Computed values

SnTiSiO₆ (P1, No. 1) | PBE | mean separation ⟨d⟩ between titanium and its 4 closest neighbors 1.822 Å